Calculated properties

a-InGaZnO₄ model prepared by cooling at 270 K/ps, Zn atom (bonded to 4 O; 3.88 Å from the defect) at interstitial H (charge -1; as a hydroxyl; nearest metals Ga at 2.3 Å, Ga at 2.6 Å, In at 2.9 Å, Ga at 2.9 Å and Zn at 3.0 Å) | HSE06 on r²SCAN geometries (remark: such values missed their lab check; a learned potential made the glass; metals trap two of the electrons, and in HSE06 such forms are almost never as stable as charge +1; includes a lasting rearrangement of the glass) | ⁶⁷Zn quadrupolar coupling constant C_Q: -8.7 MHz
In-Ga-Zn oxide (amorphous, 1:3:6 metal atomic ratio), Zn atom (bonded to 4 O; 1.87 Å from the defect) at an O vacancy (charge +2; the missing O was bonded to 1 Ga and 2 Zn; nearest metals Zn at 1.9 Å, Ga at 2.4 Å, Zn at 2.5 Å, Ga at 2.8 Å and Zn at 3.6 Å) | r²SCAN (remark: such values missed their lab check; a learned potential made the glass) | ⁶⁷Zn quadrupolar coupling constant C_Q: -10.7 MHz | quadrupole asymmetry parameter η: 0.48
amorphous In-Zn oxide (In:Zn = 1:3), Zn atom (bonded to 4 O; 3.69 Å from the defect) at an O vacancy (charge +2; the missing O was bonded to 1 In and 3 Zn; nearest metals In at 2.1 Å, Zn at 2.3 Å, Zn at 2.7 Å, Zn at 3.1 Å and Zn at 3.2 Å) | HSE06 on r²SCAN geometries (remark: such values missed their lab check; a learned potential made the glass) | ⁶⁷Zn quadrupolar coupling constant C_Q: 24.4 MHz
In-Ga-Zn oxide (amorphous, 5:1:3 metal atomic ratio), Zn atom (bonded to 4 O; 2.56 Å from the defect) at an O vacancy holding two H (charge +2; as one H on metal and a hydroxyl; the missing O was bonded to 2 In and 1 Zn; nearest metals In at 2.0 Å, In at 2.1 Å, Zn at 2.3 Å, In at 3.2 Å and Zn at 3.3 Å) | LAK on r²SCAN geometries (remark: such values missed their lab check; a learned potential made the glass; the sign means little, as η is near 1) | ⁶⁷Zn quadrupolar coupling constant C_Q: -22.0 MHz
amorphous In-Ga-Zn oxide (In:Ga:Zn = 2:1:2), Zn atom (bonded to 4 O at 1.92 to 2.04 Å), defect-free, quenched sample 2 | HSE06 on r²SCAN geometries (remark: such values missed their lab check; a learned potential made the glass; the sign means little, as η is near 1) | ⁶⁷Zn quadrupolar coupling constant C_Q: -17.9 MHz
amorphous Ga-Zn oxide (Ga:Zn = 1:2), Zn atom (bonded to 4 O; 3.98 Å from the defect) at interstitial H (charge -1; as a hydroxyl; nearest metals Ga at 2.3 Å, Zn at 2.4 Å, Ga at 2.7 Å, Ga at 2.8 Å and Zn at 2.9 Å) | LAK on r²SCAN geometries (remark: such values missed their lab check; a learned potential made the glass; metals trap two of the electrons, and in HSE06 such forms are almost never as stable as charge +1) | ⁶⁷Zn quadrupolar coupling constant C_Q: 16.2 MHz
In-Ga-Zn oxide (amorphous, 1:1:2 metal atomic ratio), Zn atom (bonded to 4 O at 1.94 to 2.03 Å), defect-free, quenched sample 2 | HSE06 on r²SCAN geometries (remark: such values missed their lab check; a learned potential made the glass) | ⁶⁷Zn quadrupolar coupling constant C_Q: 23.1 MHz
amorphous gallium-zinc oxide (1:5 Ga:Zn), Zn atom (bonded to 4 O; 3.81 Å from the defect) at an O vacancy holding one H (charge +1; as H on metal; the missing O was bonded to 4 Zn; nearest metals Zn at 1.7 Å, Zn at 2.1 Å, Zn at 2.8 Å, Zn at 3.2 Å and Zn at 3.6 Å) | HSE06 on r²SCAN geometries (remark: such values missed their lab check; a learned potential made the glass; includes a lasting rearrangement of the glass; the sign means little, as η is near 1) | ⁶⁷Zn quadrupolar coupling constant C_Q: -10.7 MHz
amorphous indium-zinc oxide (1:2 In:Zn), Zn atom (bonded to 5 O; 2.15 Å from the defect) at an O vacancy (charge 0; the missing O was bonded to 2 In and 3 Zn; nearest metals Zn at 2.0 Å, In at 2.0 Å, Zn at 2.1 Å, In at 2.2 Å and Zn at 2.5 Å) | LAK on r²SCAN geometries (remark: such values missed their lab check; a learned potential made the glass; it may ionize in a larger cell) | ⁶⁷Zn quadrupolar coupling constant C_Q: -15.9 MHz
In-Ga-Zn oxide (amorphous, 1:1:4 metal atomic ratio), Zn atom (bonded to 5 O; 3.38 Å from the defect) at interstitial H (charge -1; as H on metal; nearest metals Zn at 1.7 Å, In at 1.8 Å, Zn at 2.6 Å, Ga at 3.2 Å and Zn at 3.2 Å) | HSE06 on r²SCAN geometries (remark: such values missed their lab check; a learned potential made the glass; usually not the lowest form at this charge) | ⁶⁷Zn quadrupolar coupling constant C_Q: 16.5 MHz
In-Ga-Zn oxide (amorphous, 5:1:6 metal atomic ratio), Zn atom (bonded to 5 O; to 4 O without the defect; 2.34 Å from the defect) at an O vacancy holding one H (charge -1; as H on metal; the missing O was bonded to 2 In and 2 Zn; nearest metals Zn at 1.8 Å, In at 2.0 Å, Zn at 2.3 Å, In at 2.7 Å and In at 3.7 Å) | LAK on r²SCAN geometries (remark: such values missed their lab check; a learned potential made the glass; it may ionize in a larger cell; metals trap two of the electrons, and in HSE06 such forms are almost never as stable as charge +1) | ⁶⁷Zn quadrupolar coupling constant C_Q: 34.3 MHz
In-Ga-Zn oxide (amorphous, 4:2:3 metal atomic ratio), Zn atom (neighbours O at 2.00, 2.02, 2.03 and 2.47 Å; H at 1.66 Å; nearest metal Zn at 3.00 Å; 1.66 Å from the defect) at interstitial H (charge -1; as H on metal; nearest metals Zn at 1.7 Å, In at 2.0 Å, Zn at 2.4 Å, Ga at 3.2 Å and In at 3.2 Å) | LAK on r²SCAN geometries (remark: such values missed their lab check; a learned potential made the glass; usually not the lowest form at this charge) | ⁶⁷Zn quadrupolar coupling constant C_Q: 9.5 MHz | quadrupole asymmetry parameter η: 0.75
amorphous indium-zinc oxide (1:5 In:Zn), Zn atom (bonded to 4 O; 3.06 Å from the defect) at an O vacancy holding two H (charge +2; as one H on metal and a hydroxyl; the missing O was bonded to 1 In and 3 Zn; nearest metals Zn at 1.9 Å, Zn at 2.2 Å, In at 2.3 Å, Zn at 2.8 Å and Zn at 3.1 Å) | LAK on r²SCAN geometries (remark: such values missed their lab check; a learned potential made the glass) | ⁶⁷Zn quadrupolar coupling constant C_Q: 19.1 MHz
amorphous In-Ga-Zn oxide (In:Ga:Zn = 1:3:2), Zn atom (bonded to 5 O; 3.94 Å from the defect) at an O vacancy holding two H (charge +2; as one H on metal and a hydroxyl; the missing O was bonded to 2 In, 1 Ga and 1 Zn; nearest metals Ga at 1.7 Å, In at 2.2 Å, Zn at 2.6 Å, In at 2.7 Å and Ga at 3.7 Å) | HSE06 on r²SCAN geometries (remark: such values missed their lab check; a learned potential made the glass) | ⁶⁷Zn quadrupolar coupling constant C_Q: 10.7 MHz
In-Ga-Zn oxide (amorphous, 3:1:1 metal atomic ratio), Zn atom (bonded to 5 O; 2.21 Å from the defect) at an O vacancy (charge +2; the missing O was bonded to 2 In and 2 Zn; nearest metals Zn at 2.2 Å, In at 2.4 Å, In at 2.5 Å, Zn at 2.7 Å and Ga at 3.4 Å) | HSE06 on r²SCAN geometries (remark: such values missed their lab check; a learned potential made the glass) | ⁶⁷Zn quadrupolar coupling constant C_Q: 24.4 MHz
amorphous In-Ga-Zn oxide (In:Ga:Zn = 2:1:1), Zn atom (bonded to 4 O at 1.90 to 2.04 Å), defect-free, quenched sample 2 | r²SCAN (remark: such values missed their lab check; a learned potential made the glass) | ⁶⁷Zn quadrupolar coupling constant C_Q: 18.2 MHz | quadrupole asymmetry parameter η: 0.88